Calculated properties

compound	space group	case	functional	result
BaPt₂P₂	No. 139	neutral P antisite on the Pt site (PPt), 25-atom cell	LDA	density of electronic states g(E) within roughly 0.4 eV on either side of the Fermi level 0.374 states/eV per atom
Zr₆IrTe₂	No. 189	-	r²SCAN	density of electronic states g(E) within roughly 0.4 eV on either side of the Fermi level 0.631 states/eV per atom
MgIrNiGa	F-43m	-	r²SCAN	density of electronic states g(E) within roughly 0.4 eV on either side of the Fermi level 0.382 states/eV per atom
Ca3Zn2Ga	P-3m1	-	GGA-PBEsol	density of electronic states g(E) within roughly 0.4 eV on either side of the Fermi level 0.568 states/eV per atom
AuCuSn2	P-1	Ga substituting for Sn (site 3 of 3), 1 in 12	HSE	density of electronic states g(E) within roughly 0.4 eV on either side of the Fermi level 0.297 states/eV per atom
In₃AlN₃As	No. 6	-	r²SCAN	density of electronic states g(E) within roughly 0.4 eV on either side of the Fermi level 0.133 states/eV per atom
YNiIn₂	No. 63	Co substituting for Ni (CoNi), 1 in 8	HSE	density of electronic states g(E) within roughly 0.4 eV on either side of the Fermi level 0.392 states/eV per atom
Fe3WB4	Pc	-	GGA-PBEsol	density of electronic states g(E) within roughly 0.4 eV on either side of the Fermi level 0.640 states/eV per atom; spin polarization P close to the Fermi level -29.66 %; maximum spin magnetic moment on a single atom 1.564 μ_B; ΔH_mix relative to WB (I41/amd) and FeB (I41/amd) 83.07 meV per atom